| formula | system | functional | remark | ²H quadrupolar coupling constant (C_Q) [MHz] | asymmetry η_Q of the quadrupole coupling tensor |
|---|---|---|---|---|---|
| amorphous In-Ga-Zn-O (In:Ga:Zn = 4:1:1) | H atom (of a hydroxyl; nearest O at 0.980 and 1.96 Å; its O has Ga at 1.92 Å (which has 5 O), In at 2.08 Å (5 O)) at interstitial H (charge +1; as a hydroxyl; nearest metals Zn at 2.3 Å, Ga at 2.5 Å, In at 2.6 Å, In at 3.4 Å and In at 3.4 Å) | HSE06 on r²SCAN geometries | such values missed their lab check, which had only other elements; a learned potential made the glass; includes a lasting rearrangement of the glass | 0.246 | 0.09 |
| amorphous In-Ga oxide (In:Ga = 1:2) | H atom (neighbours In at 1.85 Å (which has 5 O), In at 1.97 Å (6 O); nearest O at 2.45 and 2.48 Å) at interstitial H (charge -1; as H on metal; nearest metals In at 1.8 Å, In at 2.0 Å, Ga at 2.7 Å, Ga at 2.9 Å and Ga at 3.0 Å) | HSE06 on r²SCAN geometries | such values missed their lab check, which had only other elements; a learned potential made the glass; usually not the lowest form at this charge | 0.045 | 0.57 |
| amorphous In-Ga-Zn oxide (In:Ga:Zn = 4:2:3) | H atom (neighbours Ga at 1.73 Å (which has 5 O), Zn at 1.75 Å (4 O); nearest O at 2.50 and 2.67 Å) at an O vacancy with one H 2.8 Å away (charge -1; as H on metal; the missing O was bonded to 3 In; the metals nearest to the vacant site are In at 1.9 Å, In at 2.0 Å, In at 2.5 Å, In at 3.1 Å and In at 3.2 Å) | LAK on r²SCAN geometries | such values missed their lab check, which had only other elements; a learned potential made the glass; metals trap two of the electrons, and in HSE06 such forms are almost never as stable as charge +1; the sign means little, as η is near 1 | -0.041 | 0.96 |
| amorphous In-Ga-Zn-O (In:Ga:Zn = 2:1:3) | H atom (neighbours Zn at 1.74 Å (which has 2 O), Zn at 1.79 Å (3 O), Zn at 2.09 Å (4 O), Zn at 2.17 Å (4 O); nearest O at 2.51 and 2.59 Å) at an O vacancy holding one H (charge -1; as H on metal; the missing O was bonded to 1 In and 2 Zn; nearest metals Zn at 1.2 Å, In at 1.8 Å, Zn at 2.0 Å, Zn at 3.2 Å and Zn at 3.3 Å) | HSE06 on r²SCAN geometries | such values missed their lab check, which had only other elements; a learned potential made the glass; it may ionize in a larger cell; metals trap two of the electrons, and in HSE06 such forms are almost never as stable as charge +1 | -0.037 | 0.57 |
| low-density amorphous InGaZnO4 (5.24 g/cm³) | H atom (of a hydroxyl; nearest O at 0.968 and 2.50 Å; its O has Zn at 2.03 Å (which has 4 O), Zn at 2.12 Å (5 O), In at 2.37 Å (5 O)) at interstitial H (charge -1; as a hydroxyl; nearest metals Zn at 2.5 Å, Zn at 2.6 Å, In at 2.8 Å, Ga at 2.9 Å and Zn at 3.1 Å) | DFT-r2SCAN | such values missed their lab check, which had only other elements; a learned potential made the glass; the structure isn't a minimum in HSE06; metals trap two of the electrons, and in HSE06 such forms are almost never as stable as charge +1 | 0.299 | 0.05 |
| amorphous In-Ga-Zn-O (In:Ga:Zn = 10:1:1) | H atom (neighbours In at 1.87 Å (which has 4 O), In at 1.87 Å (5 O); nearest O at 2.61 and 2.71 Å) at an O vacancy holding two H (charge 0; as two H on metals; the missing O was bonded to 2 In and 1 Ga; nearest metals In at 1.8 Å, In at 2.1 Å, Ga at 2.9 Å, In at 3.2 Å and In at 3.5 Å) | DFT-r2SCAN | such values missed their lab check, which had only other elements; a learned potential made the glass | 0.072 | 0.08 |
| amorphous Ga-Zn oxide (Ga:Zn = 5:1) | H atom (of a hydroxyl; nearest O at 1.019 and 1.48 Å; its O has Ga at 1.94 Å (which has 3 O), Ga at 2.03 Å (6 O), Zn at 2.10 Å (5 O)) at interstitial H (charge -1; as a hydroxyl; nearest metals Zn at 2.5 Å, Ga at 2.5 Å, Ga at 2.6 Å, Ga at 2.6 Å and Ga at 2.8 Å) | HSE06 on r²SCAN geometries | such values missed their lab check, which had only other elements; a learned potential made the glass; metals trap two of the electrons | 0.148 | 0.05 |
| amorphous Ga-Zn oxide (Ga:Zn = 1:5) | H atom (of a hydroxyl; nearest O at 0.984 and 1.88 Å; its O has Zn at 1.97 Å (which has 4 O), Zn at 2.06 Å (3 O), Zn at 2.36 Å (5 O)) at interstitial H (charge -1; as a hydroxyl; nearest metals Zn at 2.5 Å, Zn at 2.6 Å, Zn at 2.7 Å, Zn at 2.8 Å and Zn at 2.9 Å) | DFT-r2SCAN | such values missed their lab check, which had only other elements; a learned potential made the glass; metals trap two of the electrons, and in HSE06 such forms are almost never as stable as charge +1; includes a lasting rearrangement of the glass | 0.238 | 0.05 |